a free-standing (011) film of 4 cation layers cut from polar orthorhombic (Pca21) HfO2, polar axis c, 1×2 cell, with 1 × (O²⁻ added on the positive face and O²⁻ taken off on the negative face) per 74 Å² cell, faces named by its polarization as cut by r2SCAN on r2SCAN+rVV10 geometries (remark: not checked against measurements) => E_rel of the parent crystal (reference: bulk monoclinic P21/c) 61.7 meV per cation
a free-standing (100) film of 3 cation layers cut from antipolar orthorhombic (Pbca) Hf0.5Zr0.5O2, indexed on a 10.0 × 5.2 × 5.1 Å cell, Hf and Zr in alternate planes, bare by PBEsol on r2SCAN+rVV10 geometries (remark: not checked against measurements) => E_rel of the parent crystal (reference: bulk monoclinic P21/c) 40.9 meV per cation